First-principles data

As vacancy near the Al$_{2}$O$_{3}$/In-terminated InAs(001) interface, 8.2 Å into the InAs from interface 2, the lower cation-terminated (001) face of InAs against Al2O3, at a site bonded to 4 In by HSE06 hybrid DFT (remark: one site in one model; one charge is only metastable; this method missed its lab check) => vertical charge transition level above the InAs VBM (charge +3 → +2) 0.76 eV, relaxation energy after the vertical transition from charge +3 to +2 0.47 eV, vertical charge transition level above the InAs VBM (charge +2 → +3) -0.39 eV, relaxation energy after the vertical transition from charge +2 to +3 0.68 eV, mass-weighted displacement ΔQ between charge states +3 and +2 8.7 amu^½ Å
an In vacancy near the interface of HfO2 on In-terminated InAs(001), 1.0 Å into the InAs from interface 2, the lower cation-terminated (001) face of InAs against HfO2, at a site bonded to 2 As + 2 O by HSE06 hybrid DFT (remark: one site in one model; one charge is only metastable; includes a wider rearrangement of the stack; this method missed its lab check; includes rebonding) => vertical charge transition level above the InAs VBM (charge -2 → -3) 1.09 eV, relaxation energy after the vertical transition from charge -2 to -3 0.53 eV, vertical charge transition level above the InAs VBM (charge -3 → -2) 0.15 eV, relaxation energy after the vertical transition from charge -3 to -2 0.41 eV, mass-weighted displacement ΔQ between charge states -2 and -3 7.7 amu^½ Å